Q: What does r²SCAN give for the Mn-Fe-Ga compound MnFe4Ga (space group P-1, #2)?
A: The log moment slope with log volume is 0.69 and the hydrostatic bulk modulus is 133 GPa.

Task: estimate the r²SCAN result for iron gallium silicide (Fe2GaSi) (space group Pm-3m, #221).
Answer: log moment slope with log volume 2.06 and hydrostatic bulk modulus 236 GPa

Task: estimate the r²SCAN result for La12Co6Ge (space group Im-3).
Answer: log moment slope with log volume 3.26 and hydrostatic bulk modulus 38.2 GPa

Task: estimate the r²SCAN result for niobium iron boride (NbFeB3) (space group Cmcm, #63).
Answer: log moment slope with log volume 3.39 and hydrostatic bulk modulus 253 GPa

Q: What does r²SCAN give for scandium titanium zinc carbide (Sc2TiZnC) (space group P4/mmm, #123)?
A: The log moment slope with log volume is 3.69 and the hydrostatic bulk modulus is 114 GPa.

Q: What does r²SCAN give for the Gd-Fe-Ga compound GdFe6Ga6 (space group Immm, #71)?
A: The log moment slope with log volume is 0.80 and the hydrostatic bulk modulus is 121 GPa.

Task: estimate the r²SCAN result for Fe10AlB3 (space group Fm-3m).
Answer: log moment slope with log volume 0.77 and hydrostatic bulk modulus 182 GPa

Task: estimate the r²SCAN result for manganese cobalt boride (Mn3CoB4) (space group Pm, #6).
Answer: log moment slope with log volume 1.26 and hydrostatic bulk modulus 254 GPa

Task: estimate the r²SCAN result for scandium nickel phosphide (Sc3Ni7P4) (space group C2/m, #12).
Answer: log moment slope with log volume 3.52 and hydrostatic bulk modulus 174 GPa

Task: estimate the r²SCAN result for the Sc-Fe-Cu compound Sc4FeCu (space group P4/mmm, #123).
Answer: log moment slope with log volume 1.35 and hydrostatic bulk modulus 68.8 GPa

Q: What does r²SCAN give for barium tin antimonide (Ba8Sn2Sb) (space group C2/m, #12)?
A: The log moment slope with log volume is 0.62 and the hydrostatic bulk modulus is 16.0 GPa.

Task: estimate the r²SCAN result for the La-Zn compound La2Zn (space group P4/mmm, #123).
Answer: log moment slope with log volume 1.75 and hydrostatic bulk modulus 36.5 GPa

Q: What does r2SCAN+rVV10 give for MnSb3 (space group Im-3)?
A: The log moment slope with log volume is 0.97 and the hydrostatic bulk modulus is 39.7 GPa.

Task: estimate the r²SCAN result for the Fe-Pd-Pt-Ag compound FePdPtAg (space group P4mm, #99).
Answer: log moment slope with log volume 0.15 and hydrostatic bulk modulus 161 GPa

Q: What does r2SCAN+rVV10 give for VS2 (space group P63mc)?
A: The log moment slope with log volume is 0.46 and the hydrostatic bulk modulus is 33.5 GPa.

Q: What does r2SCAN+rVV10 give for Ba6AsS4 (space group Cmcm, #63)?
A: The log moment slope with log volume is 0.89 and the hydrostatic bulk modulus is 36.5 GPa.

Q: What does r2SCAN+rVV10 give for InP2S6 (space group R3, #146)?
A: The log moment slope with log volume is 0.49 and the hydrostatic bulk modulus is 20.8 GPa.

Task: estimate the r²SCAN result for Ni6Mg2BC (space group Fm-3m, #225).
Answer: log moment slope with log volume 2.54 and hydrostatic bulk modulus 174 GPa

Task: estimate the r²SCAN result for the La-Pd-Cu compound La6PdCu (space group I4/mmm, #139).
Answer: log moment slope with log volume 0.94 and hydrostatic bulk modulus 36.9 GPa

Task: estimate the r²SCAN result for VMn2Ru3 (space group P4/mmm).
Answer: log moment slope with log volume 0.75 and hydrostatic bulk modulus 217 GPa

Task: estimate the r²SCAN result for the Mo-Mn compound MoMn2 (space group P6_3/mmc, #194).
Answer: log moment slope with log volume 2.34 and hydrostatic bulk modulus 103 GPa

Task: estimate the r²SCAN result for cerium magnesium aluminum sulfide (Ce3MgAlS7) (space group P6_3, #173).
Answer: log moment slope with log volume 0.12 and hydrostatic bulk modulus 56.4 GPa

Q: What does r²SCAN give for vanadium aluminum carbide (V6Al2C) (space group Immm, #71)?
A: The log moment slope with log volume is 13.2 and the hydrostatic bulk modulus is 163 GPa.

Task: estimate the r²SCAN result for CoPd7 (space group Fm-3m).
Answer: log moment slope with log volume 0.37 and hydrostatic bulk modulus 181 GPa

Q: What does r²SCAN give for Y3Fe7Ga2 (space group R-3m)?
A: The log moment slope with log volume is 0.83 and the hydrostatic bulk modulus is 99.9 GPa.

Q: What does r²SCAN give for cobalt germanide (Co5Ge) (space group Cmmm, #65)?
A: The log moment slope with log volume is 0.62 and the hydrostatic bulk modulus is 180 GPa.

Q: What does r²SCAN give for the Ti-Fe-Ga compound Ti2Fe4Ga3 (space group P-3m1, #164)?
A: The log moment slope with log volume is 2.24 and the hydrostatic bulk modulus is 123 GPa.

Task: estimate the r²SCAN result for the Gd-Rh compound GdRh5 (space group P6/mmm, #191).
Answer: log moment slope with log volume 0.18 and hydrostatic bulk modulus 194 GPa

Q: What does r²SCAN give for the Fe-Pt compound Fe2Pt (space group Immm, #71)?
A: The log moment slope with log volume is 0.39 and the hydrostatic bulk modulus is 197 GPa.

Task: estimate the r²SCAN result for ordered FeTe0.5S1.5 (space group Pm, #6).
Answer: log moment slope with log volume 0.60 and hydrostatic bulk modulus 55.4 GPa

Q: What does r²SCAN give for dysprosium iron silicide (DyFeSi) (space group P4/nmm, #129) (remark: 4f moments left out)?
A: The log moment slope with log volume is 0.95 and the hydrostatic bulk modulus is 94.9 GPa.

Task: estimate the r²SCAN result for Ca3GeN (space group Pm-3m, #221).
Answer: log moment slope with log volume 2.11 and hydrostatic bulk modulus 60.5 GPa